DFT results

1. trigonal Ti<sub>2</sub>NbN<sub>3</sub> (P-3m1), -0.5% biaxial strain in the (0001) plane: PET-OMat-S (machine-learned potential) energy relative to the unstrained cell 0.584 meV/atom, mean in-plane stress, positive in tension -1.903 GPa
2. tetragonal LiBeAs (P4/nmm), +1% uniaxial strain along [100]: GLLB-SC electron effective mass 0.33 m_e
3. orthorhombic InGa<sub>3</sub>As<sub>3</sub>Bi (Amm2), at 2 GPa: SevenNet-0 (machine-learned potential) volume 26.4 Å³/atom
4. monoclinic In<sub>2</sub>AsN (Cm): DFT-PBE (remark: doubtful: it includes the strain energy of another functional's geometry) formation energy 0.04 eV/atom
5. thortveitite-type In<sub>2</sub>Ge<sub>2</sub>O<sub>7</sub> (C2/m): PBE+D3 electron effective mass 0.24 m_e
6. Be4EuCo4 (P42/nmc): PBE+U largest spin moment on one atom 6.650 μB
7. orthorhombic W<sub>3</sub>MoS<sub>4</sub>Se<sub>4</sub> (Pmm2), +2% biaxial strain in the (010) plane, other dimensions held: PBE+D3(BJ) mean distance to the nearest neighbour 2.483 Å, shortest distance from W to its first shell of neighbours 2.436 Å, longest distance from W to its first shell of neighbours 2.534 Å
8. rhombohedral K<sub>2</sub>NbBiO<sub>6</sub> (R3): DFT (LDA) (remark: doubtful) hole mass (harmonic mean over directions) 5.234 m_e
9. orthorhombic RbNa<sub>5</sub>S<sub>6</sub> (Amm2), -1.5% biaxial strain in the (010) plane: DFT (LDA) hole mass (harmonic mean over directions) 1.348 m_e, energy relative to the unstrained cell 2.072 meV/atom, mean in-plane stress, positive in tension -0.833 GPa
10. Ga3AlP3As (Amm2), +2.4% uniaxial strain along [100]: DFT-PBE volume 21.8 Å³/atom
11. monoclinic Hg<sub>2</sub>MgZn<sub>3</sub>Se<sub>6</sub> (Cc): DFT-PBEsol formation energy -0.59 eV/atom
12. VS<sub>2</sub>, two-dimensional structure, +0.75% uniaxial strain in its plane, at right angles to a shortest lattice vector: revPBE theoretical band gap 0.00 eV
13. trigonal Zn<sub>2</sub>GeSe<sub>3</sub> (P3m1): rev-vdW-DF2 formation energy -0.42 eV/atom
14. rhombohedral Pb<sub>3</sub>Ge<sub>2</sub>Te<sub>5</sub> (R-3m), +2% biaxial strain in the (10-10) plane: DFT-PBEsol energy relative to the unstrained cell 6.182 meV/atom, mean in-plane stress, positive in tension 1.651 GPa
15. MgAu3 (P63/mmc): DFT-PBEsol (remark: doubtful) density of states at the Fermi level 0.250 states/eV per atom
16. TaNbS4 (P-6m2), +0.8% biaxial strain in the (0001) plane: rVV10 lattice constant a 3.394 Å, lattice constant c 12.04 Å, density 5.558 g/cm³, mean distance to the nearest neighbour 2.509 Å, shortest distance from Ta to its first shell of neighbours 2.508 Å, longest distance from Ta to its first shell of neighbours 2.508 Å
17. Cs (Im-3m): DFT-r2SCAN density of states within about 0.2 eV of the Fermi level 1.168 states/eV per atom, mean Fermi velocity 6.184 10⁵ m/s, shear modulus (Hill average) 0.66 GPa, Young's modulus (Hill average) 1.77 GPa, elastic constant C11 2.17 GPa, elastic constant C12 1.65 GPa [observed: shear modulus 0.67 GPa (bcc, 298 K, annealed), Young's modulus 1.7 GPa (bcc, 300 K, annealed), C11 2.47 GPa (bcc), C12 2.06 GPa (cubic, single crystal, 78 K)]
18. hexagonal Li<sub>3</sub>Bi (P6<sub>3</sub>/mmc): DFT-PBEsol formation energy -0.48 eV/atom [observed: Li3Bi (Fm-3m): formation enthalpy -230 kJ/mol]
19. NaCl-type SmO, at 12 GPa: DFT-PBE density of states within about 0.2 eV of the Fermi level 3.175 states/eV per atom, mean Fermi velocity 0.663 10⁵ m/s, spin polarisation near the Fermi level 94.90 %, largest spin moment on one atom 5.454 μB
20. orthorhombic MgZnSiO<sub>4</sub> (I2<sub>1</sub>2<sub>1</sub>2<sub>1</sub>), +1.5% shear strain between [010] and [100]: SevenNet-l3i5 (machine-learned potential) energy relative to the unstrained cell 0.526 meV/atom, shear stress 0.955 GPa
21. Sc2In2AlGaN6 (Cm): DFT-HSE06 theoretical smallest direct gap 2.777 eV
22. tetragonal BaFe<sub>2</sub>ZrO<sub>6</sub> (P4/mmm): DFT-PBEsol (remark: doubtful) formation energy -2.09 eV/atom
23. TiTa (Cmmm), +1% biaxial strain in the (001) plane: EAM (force field) energy relative to the unstrained cell 2.810 meV/atom, mean in-plane stress, positive in tension 2.471 GPa
24. GaYBN3 (P3m1): DFT-r2SCAN theoretical band gap 1.54 eV